Simulation summary

CdAu2Sn in F-43m
functional: SCAN
calculated Eg: 0.00 eV